First-principles data

Compound & Symmetry & Method & Remark & ω_max(Γ) [cm^-1] \\
\hline
LaPtAuZn2 & P4/nmm, no. 129 & PET-MAD-S 1.6 (machine-learned potential) & doubtful: it relaxed to a cell whose proportions differ from the given one's by over 8%; without LO-TO splitting & 215 \\
Li2CdSTe & P3m1, no. 156 & DFT (PBEsol) & without LO-TO splitting & 321 \\
MgHf3Pt2 & P4/mmm, no. 123 & DFT (PBEsol) & without LO-TO splitting & 286 \\
Hf2WV2Se10 & P-3m1, no. 164 & rVV10 & without LO-TO splitting & 267 \\
Pt2RhAl3 & P4/mmm & PET-OMAD-S (machine-learned potential) & without LO-TO splitting & 344 \\
Ta7Cr & Pmmm & MACE-MPA-0 (machine-learned potential) & without LO-TO splitting & 220 \\
Rb2TlAuH6 & Fm-3m, no. 225 & DFT (PBEsol) & without LO-TO splitting & 1283 \\
NaBaPbNbO6 & F-43m, no. 216 & MACE-MPA-0 (machine-learned potential) & without LO-TO splitting & 739 \\